{"compound": "Hf₀.₅Zr₀.₅O₂:Ca (Pca2₁, 6.25% cation-site substitution, 3.12% of O sites vacant for charge balance)", "system": "(111) film at +2% biaxial strain, one quasi-random Hf15Zr15Ca2O62 cell, lowest unconstrained path found for polarization reversal in 32 formula units", "method": "PBEsol", "remark": "not checked against measurements", "ΔEsw (switching barrier) [meV per formula unit]": 24.7}
{"compound": "(110) MgF₂", "system": "ligand transfer F* + Sn(acac)2 → acac* + SnF(acac), which hands acac to a top Mg atom (originally bonded to 5 F), 1.58 nm² cell", "method": "RPBE//r2SCAN+rVV10", "remark": "r2SCAN+rVV10 missed its lab check on barriers; a lower path may exist; a more strongly bound state lies off this path; the saddle may be that of another motion", "effective barrier including desorption, defined as the largest rise from any state to a later state [eV]": 1.55}
{"compound": "reaction Rh(acac)(CO)2* + O* → Rh(CH3C(O)CHC(CH2)O)(CO)2* + OH* on Rh(100)", "system": "acac: acetylacetonate", "method": "r2SCAN+rVV10//rev-vdW-DF2", "remark": "this method puts whole depositions too far uphill", "energy of reaction with all species adsorbed separately [eV]": -0.23}
{"compound": "a-InGaZnO (In:Ga:Zn = 3:1:1)", "system": "O atom (bonded to 3 In and 1 Ga; 3.93 Å from the defect) at an O vacancy with one H 4.0 Å away (charge -1; as H on metal; the missing O was bonded to 2 In and 2 Zn; the metals nearest to the vacant site are Ga at 1.6 Å, In at 1.6 Å, Zn at 2.1 Å, Ga at 3.2 Å and Zn at 3.4 Å)", "method": "HSE06 on r2SCAN geometries", "remark": "such values missed their lab check; a learned potential made the glass; it may ionize in a larger cell; metals trap two of the electrons, and in HSE06 such forms are almost never as stable as charge +1", "¹⁷O QCC (C_Q) [MHz]": 1.76}
{"compound": "diamond cubic Si", "space_group": "Fd-3m", "system": "In on Si's site next to Sn on Si's site, net spin 1 μB at charge 0 and 0 μB at charge -1", "method": "HSE06", "remark": "the pair isn't bound at some charges; such energies were too low in their lab check", "photon energy of vertical emission on electron capture at charge 0, if radiative [eV]": 0.61, "vertical optical ionization energy, electron to the conduction band, initial charge state -1 [eV]": 0.90, "classical (Franck-Condon) emission energy for radiative hole capture at charge -1 [eV]": 0.24, "vertical photoionization energy for hole emission from charge state 0 [eV]": 0.53}
{"compound": "reconstructed a-SiO₂ surface with OH, further modified with 1.4 HCl per nm²", "system": "recoil ejection of SiCl(OH) from the surface, kick along the outward normal to the group SiCl(OH) as a whole, which has 2 Si-O bonds to the surface and whose Si lies 2.65 Å below the highest atom, 1.45 nm² cell at 0 K", "method": "RPBE on r2SCAN geometries", "remark": "not checked against measurements; a learned potential made the glass", "energy to remove a neutral SiCl(OH) fragment to infinity without any relaxation [eV]": 9.83}
{"compound": "O_i near the a-HfO₂/1L-MoS₂ interface", "system": "0.1 Å into the monolayer MoS2 from interface 1, bonded to 1 S at charge 0, bonded to 1 H + 1 Hf at charge -2", "method": "HSE06+D3(BJ)", "remark": "one site in one model", "net spin magnetic moment in charge state -1 [μB]": 1, "nearest-neighbour distance of the O atom (O–S), q = -1 [angstrom]": 1.507, "IAO charge of the O atom, charge state -1 [e]": -0.86, "maximum on-site spin moment from Hirshfeld partitioning, on Mo, charge state -1 [μB]": 0.45}
{"compound": "GaN", "system": "As–Ca complex (As_N–Ca_Ga), charge +2, spin 1/2, about C1 symmetry, nucleus: Ca with 6 N at 2.17 to 2.65 Å and 2 Ga at 2.55 to 2.66 Å, part of the defect, 2.76 Å from the atom with the most spin", "method": "PBEsol on HSE06 geometries", "eQV_zz/h for ⁴³Ca [MHz]": 3.17, "net unpaired spin inside the atomic Voronoi polyhedron [electrons]": 0.024}